DFT results

We ran r2SCAN on In3GaAlP5 in R3m and found that its mean atomic volume is 23.6 Å³ per atom.